{"compound": "LiPbF3", "space_group": "R-3c", "method": "r2SCAN+rVV10", "energy of formation [eV/atom]": -2.83}
{"compound": "LiOsO3", "space_group": "Pnma", "method": "r2SCAN", "energy of formation [eV/atom]": -1.50}
{"compound": "WRe3Al4", "space_group": "P4mm", "method": "r2SCAN", "energy of formation [eV/atom]": -0.33}
{"compound": "Ce2Co3Si", "space_group": "R-3m", "method": "PBE", "energy of formation [eV/atom]": -0.47}